| compound | system | theory | remark | result |
|---|---|---|---|---|
| Al(iPr-amd) adsorbed on Al/Co-terminated CoAl(110) | iPr-amd: N,N'-diisopropylacetamidinate | rev-vdW-DF2 | - | net atoms-in-molecules (AIM) charge of the adsorbate 0.90 e; work function change upon adsorption at one adsorbate per 1.6 nm² -1.13 eV; highest harmonic wavenumber of the adsorbate 3066 cm⁻¹ |
| SiH3(NMe2) adsorbed on Ge(100)-(2×1), with one OH and one H on each dimer, and every OH on the same side of the row | coverage 0.78 per nm², intact | r2SCAN+rVV10 | at best metastable, as a reacted form is lower in r2SCAN+rVV10 | net QTAIM charge of the adsorbate 0.06 e; ΔE_vac on adsorption -0.38 eV |
| CH3CH2O adsorbed on W(110) | - | rev-vdW-DF2 | - | net atoms-in-molecules (AIM) charge of the adsorbate -0.63 e; work function change upon adsorption at one adsorbate per 1.14 nm² -0.66 eV; highest harmonic wavenumber of the adsorbate 3014 cm⁻¹ |
| Ni(cyclo[C(CHCH3)CHCHCHCH]) adsorbed on Al/Ni-terminated NiAl(110) precovered with 2.1 I per nm² | 0.94 nm² cell | rev-vdW-DF2 | - | net atoms-in-molecules (AIM) charge of the adsorbate -1.11 e; work-function difference between the surface with and without the adsorbate -0.25 eV; highest harmonic wavenumber of the adsorbate 3144 cm⁻¹ |
| Ru(EtCp)2 adsorbed on bare Ni(111) | coverage 1.20 per nm², intact | r2SCAN+rVV10 | partly dissociated, with a bond stretched by over 18% | net QTAIM charge of the adsorbate -0.34 e; ΔΦ_ads -1.62 eV; adsorbate spin magnetic moment from Hirshfeld partitioning (absolute value) 0.05 μB |
| acetone adsorbed on fluorinated α-Al2O3(0001), with 15.3 bridging F per nm² | coverage 0.73 per nm², intact | r2SCAN+rVV10 | - | net QTAIM charge of the adsorbate 0.02 e; ΔE_vac on adsorption -0.24 eV |
| CF₂ at the OH-terminated 4H-SiC(0001) surface, one OH per topmost Si | coverage 1.02 per nm², intact | r2SCAN+rVV10 | an idealized termination; at best metastable, as a reacted form is lower in r2SCAN+rVV10 | net QTAIM charge of the adsorbate 0.00 e; ΔE_vac on adsorption -0.10 eV |
| AlHBr adsorbed on the Mo(110) surface | - | rev-vdW-DF2 | a bond is so stretched that an adsorbate may be little more than its pieces; some starts fell apart, so it may be short-lived | net atoms-in-molecules (AIM) charge of the adsorbate -0.10 e; work function change upon adsorption at one adsorbate per 1.12 nm² -0.02 eV; highest harmonic wavenumber of the adsorbate 1848 cm⁻¹ |
| GaEt3 adsorbed on Si(100)-(2×1), with one F on each dimer atom | coverage 0.85 per nm², intact | r2SCAN+rVV10 | at best metastable, as a reacted form is lower in r2SCAN+rVV10 | net QTAIM charge of the adsorbate 0.06 e; ΔE_vac on adsorption -0.20 eV |
| octafluorocyclobutane adsorbed on bare C54-TiSi2(001) | coverage 0.64 per nm², intact | r2SCAN+rVV10 | the thin slab distorts; the surface is metastable, as it has a lower form; at best metastable, as a reacted form is lower in r2SCAN+rVV10 | net QTAIM charge of the adsorbate -0.08 e; ΔΦ_ads -0.22 eV |
| N₂H₄/a-InGaZnO₄, clean amorphous surface | coverage 0.86 per nm², intact | r2SCAN+rVV10 | one small patch, and a learned potential made the glass | net QTAIM charge of the adsorbate 0.17 e; ΔE_vac on adsorption -1.35 eV |
| cyclo-C(CHC)CHCHCHCHCH adsorbed on Ru(101̄5) | - | rev-vdW-DF2 | - | net atoms-in-molecules (AIM) charge of the adsorbate -0.96 e; work function change upon adsorption at one adsorbate per 1.35 nm² -0.58 eV; highest harmonic wavenumber of the adsorbate 3066 cm⁻¹ |